{"formula": "4H-silicon carbide", "sg": "#186", "case": "F–Mg complex (F_C–Mg_Si), 4H polytype, charge 0, spin 1/2, on the hexagonal site of C and the quasi-cubic site of Si, about C1 symmetry, nucleus: Si with 4 C at 1.86 to 1.89 Å, 2.93 Å from the atom with the most spin", "xc": "PBEsol on HSE06 geometries", "remark": "this charge is never the stable one; the isotropic part lacks core polarization", "isotropic hyperfine interaction with the ²⁹Si nucleus [MHz]": -18.7, "anisotropic part b of the silicon-29 hyperfine interaction (where A∥ = a + 2b) [MHz]": -1.59}